Calculated properties

Task: estimate the HSE06 result for interstitial C in 4H-SiC in P63mc (4H polytype, charge 0, spin 1, about Cs symmetry, nucleus: C with 1 C at 1.36 Å and 2 Si at 1.78 Å, part of the defect and with the most spin).
Answer: ¹³C Fermi contact term a 18.2 MHz, dipolar part of the ¹³C hyperfine interaction, (A∥ − A_iso)/2 26.2 MHz, net spin within the atom's Voronoi cell 0.667 electrons, s-orbital spin population in the atom's PAW sphere 0.017 electrons and local p-channel spin population (PAW-sphere projection) 0.350 electrons